Simulation summary

With HSE06 hybrid DFT, we obtain for La1 Lu1 O6 Y2 (P3m1) a calculated minimum vertical band gap of 5.836 eV.
Calculations on scandium niobate (C2/m) with PET-OMat-S+D3(BJ) (machine-learned potential) yield an atomic volume of 14.0 Å3/atom.
Calculations on As1 Bi4 Ga1 In4 (Imm2) with DFT (PBEsol) yield a bulk modulus B of 40 GPa.
With mBEEF, we obtain for Ag1 Al4 Cu2 Ir1 (Cmm2) an E_form of -0.39 eV/atom.
With PET-MAD-S 1.6 (machine-learned potential), we obtain for Sc2P (P4/nmm) (remark: without LO-TO splitting) a highest-frequency Γ mode without LO–TO splitting of 324 cm-1.
Calculations on B3 C1 Ni8 (P422) with HISS yield a density of states within about 0.4 eV of the Fermi energy of 0.316 states/eV per atom.
Calculations on ordered Ga0.5Al0.5Sb (R3m) with r2SCAN meta-GGA yield an E_form of -0.24 eV/atom.
With MS-B86bl, we obtain for rucklidgeite (PbBi2Te4) (R-3m) (remark: doubtful: it includes the strain energy of another functional's geometry) an E_form of -0.26 eV/atom. In the lab, it shows a formation enthalpy of -150 kJ/mol.
With r2SCAN+D3(BJ), we obtain for TeSe3O8 (Ama2) (-3% uniaxial strain along [010], other dimensions held) a lowest zone-centre optic mode frequency (negative when imaginary) of 31.45 cm-1.
Calculations on Ba1 Sr4 Zn1 (P4/mmm) with WC yield a density of states within about 0.4 eV of the Fermi energy of 1.003 states/eV per atom.
With DFT-LDA, we obtain for Au1 Cl6 Ti1 (P-1) (at the lattice parameters of ZrAuCl6) a net magnetization of 0.00 μB/atom.
With AM05, we obtain for Mg4IrCu (I422) (at 5 GPa) a density of states within about 0.2 eV of the Fermi energy of 0.222 states/eV per atom.
With r2SCAN+D3(BJ), we obtain for Zn2SiGeSe6 (R3) a cell parameter a of 6.364 Å, a unit cell dimension c of 18.68 Å, a crystallographic density Dx of 5.361 g/cm³, a ⟨dNN⟩ of 2.397 Å, a smallest first-neighbour distance of silicon of 2.468 Å and a distance from Si to its farthest first-shell neighbor of 2.476 Å.
Calculations on Fe1 O6 Rb2 Ru1 (R3m) with TPSS yield a density of states within about 0.4 eV of the Fermi energy of 0.255 states/eV per atom, a degree of spin polarisation around EF of -15.01 % and a maximum site-projected spin moment of 1.353 Bohr magnetons.
Calculations on tantalum phosphide (Cmcm) with HSE06 hybrid DFT yield a density of states within about 0.2 eV of the Fermi energy of 0.332 states/eV per atom and a mean Fermi speed of 5.499 10⁵ m/s.
Calculations on Ti2HfSb (P4/mmm) (on the lattice of Ti2NbSb) with r2SCAN meta-GGA yield an ab-plane electron-phonon resistivity at room temperature of 70.27 uOhm cm, a phonon contribution to the c-axis resistivity at room temperature of 45.72 uOhm cm, an electron-phonon coupling constant λ of 0.599 and an electronic mean free path at room temperature of 2.456 nm.
Calculations on Cs1 F2 O2 (C2/m) (at the lattice parameters of RbO2F2) with DFT (PBEsol) yield a ⟨dNN⟩ of 1.793 Å and an average distance from the Cs site to its 6 nearest neighbors of 2.817 Å.
Calculations on Al6 As5 Sb1 (C222) with PET-OMAD-S+D3(BJ) (machine-learned potential) yield an atomic volume of 23.2 Å3/atom.
With Stillinger-Weber (force field), we obtain for ordered Cd0.25Hg0.75Se (R3m) (at p = 0.5 GPa) (remark: without LO-TO splitting) a highest-frequency Γ mode without LO–TO splitting of 250 cm-1.
Calculations on CaRhAg (Imma) with r2SCAN+rVV10 yield an atomic volume of 19.1 Å3/atom.
Calculations on Pt1 Zn1 Zr1 (P-62m) with WC yield a density of states within about 0.2 eV of the Fermi energy of 0.616 states/eV per atom.
Calculations on V2Rh3 (Immm) (at 12 GPa) with HSE06 hybrid DFT (remark: without LO-TO splitting) yield a highest-frequency Γ mode without LO–TO splitting of 307 cm-1.
Calculations on rock-salt cadmium selenide (-2.4% (110) biaxial strain) with PET-MAD-S 1.6 (machine-learned potential) yield a lowest zone-centre optic mode frequency (negative when imaginary) of 96.72 cm-1.
With PET-MAD-S 1.6 (machine-learned potential), we obtain for rock-salt gallium nitride (Fm-3m) an average lattice thermal conductivity at room temperature of 11.97 W/mK and an isotropic average of the lattice thermal conductivity tensor at room temperature in the absence of isotopic disorder of 12.04 W/mK. In experiments on GaN (phase not stated), the thermal conductivity is 2.1 W/(cm K) (298 K, high-quality single crystal).